DFT results

Within HSE06, monoclinic B₃₇N₃₅ (space group Cm) is found to have a computed band-gap energy of 2.66 eV.

Within HSE06, orthorhombic LaTmP₂S₂ (space group Pnma) (remark: 4f levels left out) is found to have a computed band-gap energy of 0.79 eV.

rhombohedral LuMg₂SbO₆ (space group R3̄) was studied in r2SCAN, where its computed band-gap energy equals 4.22 eV.

monoclinic Cs₃BS₃ (space group P2₁/c) was studied in HSE06, where its computed band-gap energy equals 3.59 eV.